Calculated properties

Zr4N2SbS (space group P-6m2) | LDA | volume: 15.4 Å³/atom
Ti6HfAl (space group P-6m2, no. 187), under biaxial strain of +1% in the (0001) plane | r2SCAN | volume: 17.9 Å³/atom
Na3CdF6 (space group R3, no. 146) | r2SCAN | volume: 14.0 Å³/atom
ZnMoF6 (space group R-3, no. 148) | HISS | volume: 14.4 Å³/atom
Ti5Al2 (space group C2/m) | r2SCAN | volume: 16.6 Å³/atom
Y3Ga5O4 (space group C2) | HSE06 | volume: 17.9 Å³/atom
Zr3V2Zn (space group P4/mmm, no. 123) | vdW-DF-cx (remark: not the ground state; doubtful) | volume: 17.7 Å³/atom
ordered Mg0.5Hg0.5Te (space group Pmn21, no. 31), external pressure of 1 GPa | PBEsol | volume: 33.1 Å³/atom
BaMgIn3 (space group I-4m2, no. 119) | mBEEF | volume: 29.5 Å³/atom
germanium diphosphide (space group Pa-3, no. 205), external pressure of 8 GPa | PBEsol | volume: 16.1 Å³/atom
Ta4Pd5Au (space group Cmmm, no. 65) | rev-vdW-DF2 | volume: 16.2 Å³/atom
SrCu2O3 (space group Cmmm, no. 65), external pressure of 5 GPa | PBEsol | volume: 12.3 Å³/atom